First-principles data

Compound; Space group; System; Functional; Result
SnZnIrRu(110) surface; P4mm, No. 99; 6.6 Å film; PET-MAD-S 1.6 (machine-learned potential); surface formation energy 1.52 J/m2
AgLiPtH2; C2/c, No. 15; -; PET-OMat-S (machine-learned potential); "polycrystalline shear modulus in the Voigt-Reuss-Hill approximation 27.68 GPa; Young's modulus (Voigt–Reuss–Hill average) 73.04 GPa; highest phonon frequency at q = 0 for the cell used in the calculation 1929 cm-1; Poisson's ratio (Voigt–Reuss–Hill average) 0.320; longitudinal wave velocity of the polycrystalline aggregate 3.374 km/s; transverse elastic wave velocity in the polycrystal 1.738 km/s"